DFT results

formula & case & method & remark & energy relative to 1 perovskite BaTiO3 + 1 rock-salt BaO [meV per formula unit] \\
\hline
Ruddlesden-Popper Ba2TiO4 & stress-free & DFT-LDA & not checked against measurements & -357.1 \\